CdTe (F-43m) with Br replacing 6.25% of the Te atoms (9.0×10²⁰ cm⁻³), periodic dopant array, charge state q = 0, cell fixed to the undoped r2SCAN+rVV10 lattice, no SOC by TASK on r2SCAN geometries (remark: not checked against measurements; the Fermi level is uncertain; the sampled k-points may miss some valleys) => E_F relative to the CB edge 1.025 eV
otherwise bare Ge(001)-(2×1), reaction AsH2* → AsH* + H* (decomposition of an adsorbed fragment; the group's H moves to a surface Ge atom that is bonded to its site, and its As atom bonds to a surface Ge atom that is bonded to its site) at neighbouring atoms of two dimers in one row (Ge-AsH2 and Ge-H), 2.56 nm² simulation cell by r2SCAN+rVV10 (remark: this method missed its lab check on barriers) => activation energy E_a 0.53 eV, activation energy for the back reaction 0.74 eV
transition state of the gas-phase ligand exchange Ir(CH2CHCHCH2)Cp + AlCl3 → Ir(CH2CHCHCH2)Cl + AlCpCl2, step 1 of the 2-step singlet mechanism by ωB97X-D3(BJ) => Al-C bond distance (bond that forms during the reaction) 2.14 Å, aluminum-carbon bond order from Mayer analysis for the bond that the reaction forms 0.65
surface reaction HCOOH_ads → COOH_ads + H_ads on Mo(321) with 2.7 × 10¹⁴ cm⁻² of preadsorbed CH2CHCH2, periodic surface cell of 1.11 square nanometres by harmonic transition-state theory on r2SCAN+rVV10//rev-vdW-DF2 (remark: the same calculation in rev-vdW-DF2 missed its lab check on clean surfaces' barriers; the barrier may be too high, as the path starts above the reactants' lowest state; any barrier to entering the layer is left out) => log10(reaction probability per collision from the gas) at 300 °C, site blocking by the layer ignored 0.0
gas-phase oxidative addition MoHCp(CO)2 + CH3CH2I → MoH(C2H5)CpI(CO)2 by PBE0-D3(BJ)//ωB97X-D3(BJ) (remark: the same calculation in ωB97M-V missed its lab check on activation energies; backside and radical paths weren't searched) => activation enthalpy at 298 K relative to the separated reactants on the singlet surface 16.3 kJ/mol
[ReO3(C2HO4)(H2O)2]⁰(aq), distorted octahedral, singlet, ligand bound by 1 carboxyl O, protonated at carboxyl O; ligand, in any protonation state: oxalate by ωB97M-V/SMD//B3LYP-D4 with no outer waters => WBI of the Re–O bond to the ligand's carboxyl group 0.33, smallest Re–O(oxo) WBI 1.57, WBI_max(Re=O) 1.59, smallest Re–O(water) Wiberg bond index (WBI) 0.24, largest Re–O(water) Wiberg bond index 0.26
InF3 + CH3CH2OH → In(CH3CH2O)F2 + HF (gas-phase protonolysis) by CCSD(T)//ωB97X-D3(BJ) => Δ_rH(298 K) 8.5 kJ/mol
OsAl (Pm-3m), free-standing 0.45 nm thick (100) film, 3 atomic layers, both faces Al-terminated, 300 K, current along [010] by RPBE on rescaled r2SCAN geometries (remark: not checked against measurements; the relaxation wasn't fully converged) => ballistic conductance per unit width for a Fermi level shift of -0.2 eV 3.96 G₀/nm, ballistic conductance per unit width for a Fermi level shift of -0.1 eV 4.06 G₀/nm, ballistic conductance per unit width for a Fermi level shift of +0.1 eV 3.52 G₀/nm, ballistic conductance per unit width for a Fermi level shift of +0.2 eV 3.66 G₀/nm
theta-aluminum oxide, Hf_{Al} center, charge 0, spin 1/2, on the Al site with 6 O at a mean 1.93 Å, about Cs symmetry, nucleus: Hf with 6 O at 2.04 to 2.25 Å, part of the defect and with the most spin by DD-PBE0 on HSE06 geometries => ∫(ρ↑ − ρ↓) dV over the atom's Voronoi cell 0.444 electrons
a-Ga-Zn-O (cation ratio Ga:Zn = 1:2), O atom (bonded to 1 Ga and 2 Zn; to 1 Ga and 3 Zn without the defect; 3.71 Å from the defect) at an O vacancy (charge +2; the missing O was bonded to 3 Zn; nearest metals Zn at 1.8 Å, Zn at 1.9 Å, Ga at 3.0 Å, Ga at 3.1 Å and Ga at 3.2 Å) by DFT (r2SCAN) (remark: such values missed their lab check; a learned potential made the glass; includes a lasting rearrangement of the glass; the sign means little, as η is near 1) => C_Q(¹⁷O) 3.46 MHz, asymmetry parameter of the nuclear quadrupole interaction 0.99
the gas-phase dissociative electron attachment e⁻ + BMe2(hfac) → BMe2⁻ + hfac, hfac: hexafluoroacetylacetonato by r2SCAN-D4//ωB97X-D3(BJ) (remark: not checked against measurements) => reaction threshold energy from thermochemistry at 0 K 5.56 eV
cleavage of SiH3N(CH3)2* into SiH2N(CH3)2* + H* on a tetragonal MoSi2(112) slab terminated by Si and pre-covered by 8.1 CO per nm², periodic surface cell of 1.24 square nanometres by harmonic transition-state theory on RPBE//rev-vdW-DF2 (remark: the surface itself rearranges; the layer rearranges into a lower form than its reference; the layer has a lower arrangement that the search missed; counts from the reactant's rearranged layer; the top may be too high, as its layer is in a higher form than the reactant's; may include a further rebuilding of the surface; only an estimate, as no saddle converged; may be too fast, as any rise to the separated fragments isn't counted; the reactant is unbound in this method, so this means little) => log10 k_fwd (s⁻¹) at 200 °C 1.5, log10 k_fwd (s⁻¹) at 300 °C 3.4, log10 k_fwd (s⁻¹) at 400 °C 4.8
reaction Co(iPr-amd)2* → Co(CH3CH(CH2)NC(CH3)NCH(CH3)CH3)(iPr-amd)* + H* on Co/Si-terminated CoSi(100) precovered with 10.2 H per nm², 1.56 nm² cell, iPr-amd: N,N'-diisopropylacetamidinate by r2SCAN+rVV10//rev-vdW-DF2 (remark: the same calculation in rev-vdW-DF2 missed its lab check on clean surfaces' barriers; the energy of spin polarization is rev-vdW-DF2's; close to its periodic image, so may depend on the cell's size; the slab's lower magnetic state isn't used; may be bound too weakly, as this method favours another spin) => activation energy from the adsorbed reactant 0.71 eV
c-boron nitride, nearest-neighbor S_{N}–Va_{B} pair, charge -1, spin 1/2, about C3v symmetry, nucleus: B with 3 N at 1.54 to 1.57 Å and 1 S at 1.84 Å, 1.84 Å from the atom with the most spin, mean of 3 alike by hybrid DFT (HSE06) (remark: in a test radical the isotropic part was over 25% off the all-electron value) => smallest-magnitude principal value of the ¹¹B hyperfine tensor -0.40 MHz, intermediate-magnitude principal value of A(¹¹B) -4.29 MHz, largest-magnitude principal value of the ¹¹B hyperfine tensor -4.71 MHz, core-polarization correction to the ¹¹B Fermi-contact hyperfine coupling -0.16 MHz
a free-standing (101) film of 6 cation layers cut from tetragonal (P42/nmc) ZrO2, indexed on a 3.6 × 3.6 × 5.2 Å cell, 1×2 cell, bare, doped with 1 Si for Zr per 91 Å² cell, dopants in the second cation layer by one-shot HSE06 on r2SCAN+rVV10 orbitals and geometries (remark: not checked against measurements) => Si solution energy E_sol (α-cristobalite as source, monoclinic ZrO2 as by-product) 0.721 eV per Si
oxygen vacancy (V_O) in amorphous indium gallium magnesium oxide with In:Ga:Mg = 1:1:1, site-averaged, E_F at the CBM, relative to ½O2 by hybrid DFT (HSE06) (remark: a learned potential made the glass; not checked against measurements) => defect formation energy E^f[X^q] for q = +2 4.33 eV
monoclinic HfO2 (P21/c), Nb on Hf's site next to Si on Hf's site, net spin 0 μB at charge +1 and 1 μB at charge 0 by HISS (remark: this method missed its lab check) => (+/0) thermodynamic transition level above the valence band edge 4.46 eV, (+/0) thermodynamic transition level below the conduction band edge 2.11 eV
O2/TaC(100) adsorption system with a bare substrate, coverage 0.78 per nm², reacted: split into 2 × O (on Ta), 1 O-O bond opened by RPBE (remark: the same calculation in r2SCAN+rVV10 missed its lab check; other products may be lower) => E_ads for reactive adsorption from the gas phase (negative if exothermic) -5.63 eV
SnO2(110) (rutile), hydroxylated, with 4.7 terminal OH/nm² and 4.7 bridging OH/nm², surface O atom (bonded to H and Sn, and to Sn of the adsorbate; donating an H bond to O; 0.1 Å above the adsorbate-free surface's top heavy atom) beside the adsorbed product of the step (O)2Sn(NMe2)2* + H2O → (O)2Sn(NMe2)(OH)* + HNMe2 (earlier: Sn(NMe2)4 binds at O-H and loses NMe2 as HNMe2, then the grafted group loses NMe2 as HNMe2 to another O-H), 0.78 nm⁻² coverage by PBEsol ΔSCF on r2SCAN+rVV10 geometries (remark: its lab check passed, but had no case like this; one NMe2 had taken a further hydrogen beforehand, which the equation doesn't show; the product may have lower forms) => O 1s core-level binding energy (CLBE, from the surface's pre-adsorption vacuum level, aligned to one measured peak) 536.98 eV, oxygen 1s core-electron binding energy shift (ΔCEBE) from the same level in the substrate 1.04 eV
NH2/NH-terminated β-Si3N4(0001) (6.0 NH2 nm⁻², 6.0 NH nm⁻²), band of the scissor of NH2 bonded to Hf and Si (3 modes per cell) at the reacting site after the step N-H* + HfCl4 → N-HfCl3* + HCl, slab model with a cell area of 1.5 nm² by r2SCAN+rVV10 (remark: not checked against measurements; the product may have lower forms) => out-of-plane IR intensity per cell 29 km/mol
gaseous AlMe(NHtBu), name: (tert-butylamido)(methyl)aluminium by binary-encounter-Bethe (BEB) theory on Hartree-Fock orbitals with an ωB97M-V threshold (remark: this method missed its lab check) => peak total electron-impact ionisation cross-section 19.1 Å²
V_O plus 2 N replacing 2 neighboring O, near the a-SiO2/a-InGaZnO4 heterointerface, in the amorphous InGaZnO4, 6.4 Å away from interface 1 by DFT (r2SCAN) (remark: one site in one model; a nearby site is lower; a lower state of another sort isn't counted; a lower structure may be missing; the defect moves or rebonds away from this site; an unsure charge correction; not checked against measurements) => passivation reaction energy (negative if exothermic) exchanging atoms with N2 molecules and O2 molecules, Fermi level at mid-gap of amorphous InGaZnO4 4.88 eV
EtCp adsorbed on Si-terminated NiSi2(111) precovered with 13.0 Si per nm², periodic surface cell of 1.15 square nanometres by rev-vdW-DF2 => d(C_ads–Si_surf), shortest 1.95 Å, r_max(C–C), adsorbate-internal bonds 1.58 Å
diamond cubic silicon, nearest-neighbor Ge_{Si}–Zn_{Si} pair, spin state with total moment 1 μB for defect charge -1 and 0 μB for defect charge -2 by HISS (remark: such values missed their lab check) => spectral width of the emission at T = 0 K (e⁻ capture, initial q = -1) 0.18 eV, FWHM at 0 K of the luminescence from hole capture by a centre of charge -2 0.15 eV
Ga vacancy with added 2 H near the interface of Si3N4 on the polar faces of Al0.25Ga0.75N, in Al0.25Ga0.75N, 3.2 Å from the metal-polar Al0.25Ga0.75N(0001)/Si3N4 interface (no. 1) by hybrid DFT (HSE06) (remark: one site in one model; not checked against measurements) => E_pass (vs. H2 molecules, E_F at Al0.25Ga0.75N midgap, exothermic if negative) -5.21 eV
CH3C(CH)NH2* dissociating to CH2C(CH)NH2* + H* on Al/Cu-terminated θ-CuAl2(101) by harmonic transition-state theory on r2SCAN+rVV10//rev-vdW-DF2 (remark: the same calculation in rev-vdW-DF2 missed its lab check on barriers) => log10 k_fwd (s⁻¹) at 200 °C 0.9, log10 k_fwd (s⁻¹) at 300 °C 2.9, log10 k_fwd (s⁻¹) at 400 °C 4.3
α-quartz SiO2(10-10) with 7.6 vicinal silanols per nm², after adsorbing 1.5 HF per nm², removal of one surface atom as H2O(g), 1.31 nm² cell by rev-vdW-DF2//r2SCAN+rVV10 (remark: not checked against measurements; an upper bound) => minimum removal energy over the sites sampled, any ligands coming from the surface 0.56 eV
Si(001)–Si2N2O interface, Si atom (bonded to 1 O at 1.67 Å and 3 N at 1.69 to 1.71 Å; 1.6 Å from the defect's centre; 1.4 Å into the amorphous Si2N2O from the interface) at an N vacancy (charge +1; 0.7 Å into the amorphous Si2N2O from the interface) in a stack by PBEsol ΔSCF on HSE06 geometries (remark: atoms' shifts narrowly missed their lab check; one small model of the interface; atoms move off their sites; the frozen core made Si's shifts 12% too large in test molecules; includes this model's interface dipole) => Si 2p CLS vs. the average BE inside defect-free Si 2.42 eV, initial-state part of ΔE_B(Si 2p) w.r.t. the mean E_B of interior sites in the Si with the defect absent 1.08 eV, screening contribution to the Si 2p binding-energy shift with respect to the average inside the silicon without the defect 1.34 eV
ordered Hf0.5Zr0.5O2 (Pc), nearest-neighbor F_{O}–Y_{Hf} pair, polar orthorhombic phase, Hf and Zr in alternate (001) planes, charge -1, spin 1/2, on the O site with 1 Hf and 2 Zr at a mean 2.11 Å, about C1 symmetry, nucleus: O with 2 Zr at 2.03 to 2.22 Å, 1 Hf at 2.11 Å and 1 Y at 3.00 Å, 2.22 Å from the atom with the most spin by DD-PBE0 on HSE06 geometries (remark: this charge is never the stable one) => isotropic hyperfine parameter a for ¹⁷O -4.27 MHz, anisotropic ¹⁷O hyperfine coupling constant b (A∥ = a + 2b) -4.27 MHz, ¹⁷O quadrupolar coupling constant C_Q 1.47 MHz, ∫(ρ↑ − ρ↓) dV over the atom's Voronoi cell 0.058 electrons
c-indium(III) oxide, nearest-neighbor N_{O}–N_{O} pair, charge +2, spin 1, about C2 symmetry, nucleus: In with 5 O at 2.13 to 2.17 Å and 1 N at 2.43 Å, 2.43 Å from the atom with the most spin, mean of 2 alike by r2SCAN on HSE06 geometries (remark: the isotropic part lacks core polarization) => isotropic hyperfine coupling constant a_iso for ¹¹⁵In 132 MHz, b(¹¹⁵In) (A∥ = a + 2b) 9.42 MHz
O_i near the interfaces of the Hf0.5Zr0.5O2/SiO2/Si(001) stack, 0.6 Å into the Si from interface 1, the upper (001) face of Si against SiO2, bonded to 2 Si at charge 0, bonded to 2 Si at charge -2 by hybrid DFT (HSE06) (remark: one site in one model; one charge is only metastable; its rebonding leaves an atom further out short of a bond; the defect moves or rebonds away from this site; not converged with the cell's size; its depth differs with its charge; this method missed its lab check) => energy of the 0/-1 charge transition level above the valence-band maximum of silicon 1.79 eV, (0/-1) charge transition level below the CBM of Si -0.66 eV, E(0/-1) − E_V, with E_V of amorphous SiO2 5.64 eV, depth of the (0/-1) defect level below the conduction band edge of amorphous SiO2 1.83 eV, E(0/-1) − E_V, with E_V of amorphous Hf0.5Zr0.5O2 4.89 eV, depth of the (0/-1) defect level below the conduction band edge of amorphous Hf0.5Zr0.5O2 0.42 eV
the gas-phase dissociative ionization e⁻ + Cu(nacnac)(N2) → Cu(nacnac) + N2⁺ + 2 e⁻, nacnac: N,N'-dimethyl-2,4-pentanediiminato by r2SCAN-D4//ωB97X-D3(BJ) (remark: not checked against measurements) => reaction threshold energy from thermochemistry at 0 K 16.48 eV